First-principles data

formula, symmetry, case, theory, result
Co2AgNi5, "P2, no. 3", +1.5% biaxial strain in the (001) plane, GGA-PBEsol, net magnetic moment 0.78 μB per atom
ZrNbZn6, "Cmmm, no. 65", P4/mmm order, HISS, calculated band gap 0.00 eV